Computed values

Calculations on a defect pair of a P dopant on a Si site and a Si-site vacancy in zircon-type ZrSiO4 (charge 0, spin 1/2, about Cs symmetry, nucleus: Zr with 8 O at 2.11 to 2.26 Å, 2.15 Å from the atom with the most spin) with HSE yield a quadrupole coupling eQVzz/h of ⁹¹Zr of -22.6 MHz, a field-gradient asymmetry η of 0.24, a net spin on the atom (in its Voronoi cell) of -0.018 electrons, a net s spin on the atom (in its PAW sphere) of -0.002 electrons, a net p spin on the atom (in its PAW sphere) of -0.001 electrons and a net d spin on the atom (in its PAW sphere) of -0.015 electrons.
With rev-vdW-DF2, we obtain for the band of the rock of CH3 bonded to three Mo (the lower in wavenumber of 2 such; one mode per cell) at the reacting site after the step OMe* → O* + CH3* (earlier: OMe is adsorbed alone) on Mo(110) (clean) (lateral cell size 1.1 nm²) (remark: such values missed their lab check in r2SCAN+rVV10; the product may have lower forms) a harmonic wavenumber of 504 cm-1.
With r2SCAN+rVV10, we obtain for the reaction Ga(en)* + 3 F* → Ga vacancy + GaF3(en)(g) (en = ethylenediamine) at a top Ga atom (originally bonded to 3 F and 2 O) on surface-fluorinated β-Ga2O3(010), 11.6 F nm⁻² (lateral cell area of 1.37 nm²) (remark: not checked against measurements; the surface is metastable, as it has a lower form) a desorption energy of the etch product of 6.22 eV.
With HSE06 ΔSCF on r2SCAN+rVV10 geometries, we obtain for a C atom (bonded to H, 2 C and Hf; one of 5 alike) of intact adsorbed HfCp(NMe2)3 on hydroxylated anatase TiO2(001) slab with 4.7 terminally bound OH per nm² of surface (adsorption density 0.78 nm⁻²) (remark: not checked against measurements; the real surface's full reconstruction is left out; at best metastable, as a reacted form is lower) a core-level C 1s binding-energy shift (relative to C bonded to H, 2 C and Hf in gaseous HfCp(NMe2)3) of 0.31 eV.
With HSE06 on r2SCAN geometries, we obtain for Zr-doped GaN (P63mc, 6.25% of Ga sites substituted, 2.7×10²¹ cm⁻³) (neutral dopants in a periodic supercell, undoped r2SCAN lattice parameters, without SOC) (remark: not checked against measurements; unreliable, as the coarse k-mesh may polarize the carriers falsely; dopant states pin the Fermi level, so the carrier count is an estimate) a magnetic moment per dopant of 0.51 μB, a magnetic moment on Zr of 0.19 μB and a magnetic moment on Zr's neighbors of -0.01 μB.
With r2SCAN+rVV10//rev-vdW-DF2, we obtain for solid Hf(C15H39N4Si3)(NHtBu) (C15H39N4Si3 has SMILES C[Si](C)(C)[N-]CCN(CC[N-][Si](C)(C)C)CC[N-][Si](C)(C)C) (molecular crystal, space group Cc, 2 formula units per primitive cell, hypothetical packing copied from the Zr analogue, an ordered model of a disordered crystal) (remark: the same calculation in rev-vdW-DF2 missed its lab check on differences between like compounds) a static sublimation energy (no vibrations) of 138.6 kJ/mol and a sublimation enthalpy at 298 K of 136.0 kJ/mol.
Calculations on the band of the bend of OH bonded to Ge (one mode per cell) at the reacting site before the step Ge-O-H* + Hf(NMe2)4 → Ge-O-Hf(NMe2)3* + HNMe2 (earlier: GeCl4 binds at O-H and loses Cl as HCl, then H2O replaces the grafted group's Cl with OH, releasing HCl (three times)) on hydroxylated α-cristobalite SiO2(101) (single silanols, 4.9 OH/nm²) (lateral cell size 1.6 nm²) with GGA-PBEsol (remark: such values missed their lab check in r2SCAN+rVV10) yield a harmonic wavenumber of 1339 cm-1.
Calculations on Nb on Hf's site next to Y on Hf's site in monoclinic HfO2 [P21/c] (charge -1, spin 1/2, about C1 symmetry, nucleus: O with 3 Hf at 2.10 to 2.28 Å and 1 Nb at 2.22 Å, 2.22 Å from the atom with the most spin) with DD-PBE0 on HSE06 geometries (remark: the sign means little, as η is near 1) yield a quadrupole coupling eQVzz/h of ¹⁷O of 1.10 MHz.
With rev-vdW-DF2//r2SCAN+rVV10, we obtain for the reaction NH3(g) → N(surface) + 3/2 H2(g) on initially bare Ru(10-10), after adsorbing 8.7 N per nm² (0.92 nm² cell) (remark: r2SCAN+rVV10 missed its lab check; r2SCAN+rVV10's magnetism here may be an artefact) a mean reaction energy (from zero up to this coverage) of 0.22 eV.
Calculations on brittle cleavage along a (001) sheet of Sb solutes occupying Si lattice sites in MoSi2 [I4/mmm, No. 139] (C11b structure, 2.44 Sb per nm² or 1 per 4 primitive cells of the plane, neutral cell, cut between atomic planes 1.33 Å apart, with Si outermost on both sides, with Sb in the crystal before cleaving) with r²SCAN yield a Bader charge of Sb of -0.02 e, a shortest Sb-Mo distance of 2.677 Å and an expansion normal to the sheet of 0.09 Å.
With PBEsol on HSE06 geometries, we obtain for a Co dopant on a La site in hexagonal La2O3 [P-3m1, No. 164] (charge +1, spin 5/2, about C3v symmetry, nucleus: Co with 4 O at 1.79 to 1.84 Å, part of the defect and with the most spin) (remark: transition-metal guests' couplings missed their lab check; the orbital term is left out, and may be large) an isotropic ⁵⁹Co hyperfine coupling a of -86.8 MHz and an axial ⁵⁹Co hyperfine coupling b (A∥ = a + 2b) of -2.48 MHz.
With r2SCAN+rVV10//rev-vdW-DF2, we obtain for the reaction NH3* + O* → NH2* + OH* on Al-terminated D023-ZrAl3(110) (remark: not checked against measurements) a reaction energy (each species adsorbed separately) of -0.49 eV.
With r²SCAN, we obtain for an In atom (bonded to 4 O; to 5 O without the defect; 3.29 Å from the defect) at interstitial H (charge -1; as a hydroxyl; nearest metals In at 2.4 Å, In at 2.5 Å, In at 2.7 Å, In at 2.9 Å and Ga at 3.2 Å) in amorphous In-Ga-Zn oxide (In:Ga:Zn = 10:1:1) (remark: such values missed their lab check, which had only other elements; a learned potential made the glass; it may ionize in a larger cell; metals trap two of the electrons, and in HSE06 such forms are almost never as stable as charge +1; includes a lasting rearrangement of the glass) a quadrupole coupling C_Q of ¹¹⁵In of -234 MHz and a field-gradient asymmetry η of 0.58.
Calculations on an O atom (bonded to 2 In and 1 Zn; 2.67 Å from the defect) at interstitial H (charge +1; as a hydroxyl; nearest metals Zn at 2.4 Å, In at 2.5 Å, Zn at 2.7 Å, In at 2.7 Å and Ga at 3.0 Å) in amorphous phase of In-Ga-Zn-O with 2:1:3 cation stoichiometry with LAK on r2SCAN geometries (remark: such values missed their lab check; a learned potential made the glass; includes a lasting rearrangement of the glass) yield a quadrupole coupling C_Q of ¹⁷O of 4.54 MHz.
With r2SCAN+rVV10, we obtain for the reaction Si-H* + AlMeCl2 → Si-AlCl2* + CH4 (ligand exchange on a hydrogen-ended surface) on hydrogen-passivated Si(100)-2×1 surface with one H bonded to each dimer Si atom (periodic cell with a 1.18 nm² cross section) a change in the cell's outward dipole (at the transition state, from the surface before the step) of -0.04 e Å, a Hirshfeld charge of the reacting Si atom (at the transition state) of -0.01 e, a Hirshfeld charge of the reacting H atom (at the transition state) of 0.00 e, a Hirshfeld charge of the reacting Al atom (at the transition state) of 0.37 e, a Hirshfeld charge of the reacting C atom (at the transition state) of -0.19 e and a change in the cell's outward dipole (after the step, with any gaseous product gone, from the surface before the step) of -0.22 e Å.
With r2SCAN + T-matrix and Boltzmann transport, we obtain for a Cr dopant on a C site in 4H-SiC (4H polytype, quasi-cubic C site, neutral charge state with 2 unpaired electrons, Cr relaxed off-site into an interstitial–vacancy-like pair, defect concentration 1 × 10²⁰ cm⁻³) (remark: this method missed its lab check; leaves out scattering by the defect's spin or reorientation) a mean phonon-defect scattering rate from the mass change alone (2 THz) of 0.16 ns⁻¹, a mean phonon-defect scattering rate from the mass change alone (3 THz) of 0.92 ns⁻¹, a mean phonon-defect scattering rate from the mass change alone (4 THz) of 3.7 ns⁻¹, a mean phonon-defect scattering rate from the mass change alone (6 THz) of 44 ns⁻¹, a mean phonon-defect scattering rate from the mass change alone (8 THz) of 120 ns⁻¹ and a mean phonon-defect scattering rate from the mass change alone (12 THz) of 46 ns⁻¹.
With RPBE on r2SCAN geometries, we obtain for Ga diffusion via vacancies in W2C [P-31m, No. 162] (occupying the W lattice site, associated with a missing W atom) (remark: the same calculation in r2SCAN missed its lab check) an activation energy of diffusion at a fixed vacancy concentration of 2.41 eV.
Calculations on a W dopant on a Ti site in antiferrodistortive TiSrO3 (charge +1, spin 1/2, about C1 symmetry, nucleus: Ti with 6 O at 1.88 to 2.03 Å, 3.95 Å from the atom with the most spin) with DD-PBE0 on HSE06 geometries (remark: not checked against measurements; some of the distortion may be the host's own) yield a quadrupole coupling eQVzz/h of ⁴⁷Ti of -3.88 MHz.
With RPBE//rev-vdW-DF2, we obtain for the reaction HCHO* → HCO* + H* on Ir(111) precovered with 7.8 Cl per nm² (1.03 nm² cell) (remark: the layer rearranges into a higher form than its reference, and a lower one may exist; the search may have missed a lower arrangement of the layer; any barrier to entering the layer is left out) an energy of the transition state relative to the gas-phase reactant of 1.04 eV.
With transition-state theory with Eckart tunneling on PW6B95-D3(BJ)//ωB97X-D3(BJ), we obtain for the gas-phase ligand exchange Ir(acac)(cod) + Al(CH3)3 → Ir(CH3)(cod) + Al(acac)(CH3)2 (acac: acetylacetonate, cod: 1,5-cyclooctadiene) (remark: not checked against measurements; a lower saddle may exist; overstated, as the saddle lies below the reactants; the pair may be trapped as a complex) a log10 of the rate constant in cm³ molecule⁻¹ s⁻¹ (100 °C, high-pressure limit) of -9.9, a log10 of the rate constant in cm³ molecule⁻¹ s⁻¹ (200 °C, high-pressure limit) of -11.0, a log10 of the rate constant in cm³ molecule⁻¹ s⁻¹ (300 °C, high-pressure limit) of -11.8 and a log10 of the rate constant in cm³ molecule⁻¹ s⁻¹ (400 °C, high-pressure limit) of -12.3.
With HSE, we obtain for an O interstitial defect near the Al2O3–Al0.25Ga0.75N(0001) interface (5.9 Å into the Al0.25Ga0.75N from interface 1, the Ga face, (0001), of Al0.25Ga0.75N against Al2O3, bonded to 1 Al + 3 Ga at charge +2, bonded to 1 Al + 2 Ga at charge -2) (remark: one site in one model; a metastable level; includes a wider rearrangement of the stack; the defect moves or rebonds away from this site; this method missed its lab check; includes rebonding) a vertical level above valence band of Al0.25Ga0.75N (charge +2 to +1) of 2.64 eV, a relaxation energy after the vertical transition (charge +2 to +1) of 1.04 eV, a vertical level above valence band of Al0.25Ga0.75N (charge +1 to +2) of 0.41 eV, a relaxation energy after the vertical transition (charge +1 to +2) of 1.18 eV and a mass-weighted displacement ΔQ between the charge states (+2/+1) of 3.3 amu^½ Å.
With GGA-PBEsol, we obtain for the band of the antisymmetric deformation of GeH3 bonded to Si (4 modes per cell) at the reacting site after the step Ge2H6(g) → GeH3* + GeH3* (at the two atoms of one dimer (bare Si and bare Si)) on Si0.25Ge0.75(001)-(2×1) with all other surface sites capped by H (lateral cell size 2.5 nm²) (remark: not checked against measurements; the product may have lower forms) an infrared intensity (per cell, field normal to the surface) of 2.0 km/mol.
Calculations on N-vacancy defect near the interface between SiO2 and GaN(1-100) (d = 1.7 Å from interface 1 into GaN, NN: 4 Ga) with HISS (remark: one site in one model; the defect moves or rebonds away from this site; includes a wider rearrangement of the stack; its rebonding leaves an atom further out short of a bond; the same calculation in HSE06 missed its lab check) yield a transition level above valence band of GaN (+3/+2) of 0.40 eV.
With RPBE on r2SCAN+rVV10 geometries, we obtain for an MFM capacitor at V = 0 (film: Pca21 Hf0.5Zr0.5O2 (111), both electrodes: Ru (0001)) (6 cation planes thick, ordered alloy, hcp Ru strained to fit the film, abrupt single-domain model, polarization counted from cubic fluorite, with Ge in place of all the outermost cations at its top interface, polarized toward the top interface) (remark: not checked against measurements; the film became distorted at an interface) a shift of the top interface's electron barrier from the stoichiometric interface's of 0.26 eV.